Computed values

| compound | space group | system | functional | result |
|---|---|---|---|---|
| VRh | P4/mmm | (101) surface, 8.7 Å film | r²SCAN | density of states within about 0.2 eV of the Fermi level 1.113 states/eV per atom |
| HfCuZn | P-62m | (10-10) surface, 11.7 Å film | HSE06 | density of states within about 0.2 eV of the Fermi level 0.541 states/eV per atom |
| TaMn$_{2}$Si | Fm$\bar{3}$m | - | PBEsol | density of states within about 0.2 eV of the Fermi level 0.849 states/eV per atom; mean Fermi velocity 2.340 10⁵ m/s; spin polarisation near the Fermi level -55.73 %; shear modulus (Hill average) 126.8 GPa; Young's modulus (Hill average) 327.1 GPa; elastic constant C11 412.5 GPa |
| TaWN | P3m1 | (11$\bar{2}$0) slab, 4.6 Å thick | TM | density of states within about 0.2 eV of the Fermi level 0.850 states/eV per atom |
| Y$_{3}$PdZn$_{3}$Si$_{2}$ | P$\bar{6}$2m | (10$\bar{1}$0) slab, 17.6 Å thick | r²SCAN+SOC | density of states within about 0.2 eV of the Fermi level 0.421 states/eV per atom |
| Mn$_{2}$VS$_{4}$ | C2/m | (001) slab, 10.4 Å thick | HSE06 | density of states within about 0.2 eV of the Fermi level 0.207 states/eV per atom; spin polarisation near the Fermi level 99.82 %; largest spin moment on one atom 3.866 μB |
| Fe4Rh5Zn | P4/mmm | (110) surface, 4.2 Å film | PBEsol | density of states within about 0.2 eV of the Fermi level 0.893 states/eV per atom; spin polarisation near the Fermi level -18.84 %; largest spin moment on one atom 3.253 μB |
| CaY$_{2}$Ru | P4/mmm | (110) slab, 9.6 Å thick | HISS | density of states within about 0.2 eV of the Fermi level 0.743 states/eV per atom |